With r2SCAN meta-GGA, we obtain for W on a lattice site (W_Si) in BC8 Si (site fraction 1/64) a substitution energy of 2.65 eV.

With DFT (PBEsol), we obtain for an In-on-Ge substitution (In_Ge) (4-fold site) in strontium scandium iridium germanide Sr2ScIr4Ge3 (space group P-4m2, No. 115) (site fraction 1/12) a substitution energy of 0.03 eV.

With DFT (PBEsol), we obtain for Hg substituting for Ga in Ir7Ga (space group Fm-3m) (1 in 4) (remark: doubtful) a density of states within about 0.4 eV of the Fermi level of 0.835 states/eV per atom.

With HSE06 hybrid DFT, we obtain for a Zr-on-Hf substitution (Zr_Hf) in intermetallic ScHfCoZn (space group P4mm, No. 99) (Zr doping level: 25%) a density of states within about 0.4 eV of the Fermi level of 0.459 states/eV per atom and a spin polarisation near the Fermi level of 12.91 %.